Task: estimate the RPBE result for ordered Na0.5Li0.5SbF6 in R-3m, rhombohedral (+0.8% equibiaxial strain in (10-10)) (remark: doubtful).
Answer: harmonic mean of the directional hole effective masses 5.107 mₑ

Q: What does SCAN give for ordered Hf0.25Ti0.75O2 in C222, orthorhombic (+2.25% axial strain in the [100] direction) (remark: doubtful)?
A: The harmonic mean of the directional hole effective masses is 2.189 mₑ.

Q: What does PBE+D3 give for CdBiO2Cl in P21/m, monoclinic (+1% axial strain in the [001] direction) (remark: doubtful)?
A: The harmonic mean of the directional hole effective masses is 1.516 mₑ.

Q: What does BLYP give for Cs2MnSnTe4 in Fddd, orthorhombic (under uniaxial strain of +3.6% in the [010] direction, other dimensions fixed)?
A: The harmonic mean of the directional hole effective masses is 0.369 mₑ, the largest local magnetic moment (spin contribution) is 4.573 μB, the E(ε) − E(0) is 2.742 meV atom⁻¹ and the uniaxial stress σ (positive in tension) is 0.496 GPa.

Task: estimate the DFT (PBEsol) result for InAlN2 in Pm.
Answer: harmonic mean of the directional hole effective masses 0.748 mₑ

Task: estimate the PBEsol+U result for MgZnSSe in P3m1 (at 1.5 GPa).
Answer: harmonic mean of the directional hole effective masses 0.457 mₑ

Q: What does r2SCAN+rVV10 give for ordered Rb0.5Na0.5PbI3 in P4/mmm, tetragonal?
A: The harmonic mean of the directional hole effective masses is 0.110 mₑ.

Task: estimate the AM05 result for ordered Ge0.1875Si0.8125 in Cm, monoclinic (+1% axial strain in the [100] direction).
Answer: harmonic mean of the directional hole effective masses 0.175 mₑ

Q: What does DFT (PBEsol) give for ordered Ga0.2Al0.8Sb in Imm2, orthorhombic (+2% axial strain in the [010] direction)?
A: The harmonic mean of the directional hole effective masses is 0.140 mₑ, the E(ε) − E(0) is 2.709 meV atom⁻¹ and the uniaxial stress σ (positive in tension) is 1.485 GPa.

Q: What does DFT (PBE) give for GeSi13 in R3m, rhombohedral (-1% equibiaxial strain in (0001))?
A: The harmonic mean of the directional hole effective masses is 0.225 mₑ, the E(ε) − E(0) is 2.692 meV atom⁻¹ and the ⟨σ∥⟩ (tension positive) is -2.126 GPa.

Task: estimate the GLLB-SC result for SiO2 in C2/c, monoclinic (-1.5% axial strain in the [100] direction) (remark: doubtful).
Answer: harmonic mean of the directional hole effective masses 3.321 mₑ

Q: What does r2SCAN meta-GGA give for zinc-blende CdS (at 2 GPa)?
A: The harmonic mean of the directional hole effective masses is 0.331 mₑ.
In experiments on CdS (P63mc) at ambient pressure, the hole mass is 0.8 m_e (300 K).

Task: estimate the PBEsol+D3(BJ) result for LiC in Immm (+3% biaxial strain in the (010) plane, other dimensions held).
Answer: harmonic mean of the directional hole effective masses 1.596 mₑ, E(ε) − E(0) 6.319 meV atom⁻¹ and ⟨σ∥⟩ (tension positive) 2.811 GPa

Task: estimate the DFT (PBE) result for a two-dimensional crystal of ordered W0.5Mo0.5Se2.
Answer: harmonic mean of the directional hole effective masses 0.531 mₑ

Task: estimate the DFT (PBEsol) result for a two-dimensional crystal of CaI2.
Answer: harmonic mean of the directional hole effective masses 0.537 mₑ

Q: What does PBEsol+U give for CdZn5S6 in P3m1, trigonal (at 0.5 GPa)?
A: The harmonic mean of the directional hole effective masses is 0.594 mₑ.